First-principles data

harmonic transition-state theory on optB88-vdW//rev-vdW-DF2 predicts that the reaction Si3H8* → SiH3SiHSiH3* + H* on Si-terminated NbSi2(10-12) precovered with 16.3 F per nm² (1.53 nm² cell) (remark: the same calculation in rev-vdW-DF2 missed its lab check on clean surfaces' barriers; the surface itself rearranges; the layer rearranges into a lower form than its reference; it may split as it lands; the layer has a lower arrangement that the search missed; counts from the reactant's rearranged layer; may include a further rebuilding of the surface) has a base-10 logarithm of the forward reaction rate constant in s⁻¹ at 200 °C of 1.1, a base-10 logarithm of the forward reaction rate constant in s⁻¹ at 300 °C of 3.1 and a base-10 logarithm of the forward reaction rate constant in s⁻¹ at 400 °C of 4.5.